{"formula": "MgO", "sg": "Fm-3m", "case": "Re on Mg's site, net spin 2 μB at charge +1 and 1 μB at charge 0", "xc": "HSE06 hybrid DFT", "remark": "such values missed their lab check", "lattice relaxation energy in charge state +1, starting from the relaxed structure of charge state 0 [eV]": 1.20, "Huang–Rhys factor for lattice relaxation after the charge-state change 0 → +1, evaluated in charge state +1": 15, "effective vibrational energy ħΩ of the charge +1 state along the +1/0 configuration coordinate [meV]": 77, "lattice relaxation energy in charge state 0, starting from the relaxed structure of charge state +1 [eV]": 1.21, "Huang–Rhys factor for lattice relaxation after the charge-state change +1 → 0, evaluated in charge state 0": 15, "effective vibrational energy ħΩ of the charge 0 state along the +1/0 configuration coordinate [meV]": 75}
{"formula": "O vacancy in the vicinity of the a-HfO2/a-La2O3 interface", "case": "mixed Hf/La coordination (3 Hf, 1 La), 0.4 Å inside a-HfO2 from interface 2", "xc": "HSE06 hybrid DFT", "remark": "one site in one model; not converged with the cell's size; this method missed its lab check", "U_eff (q = 0) [eV]": 0.64, "U_eff (q = -1) [eV]": 0.12}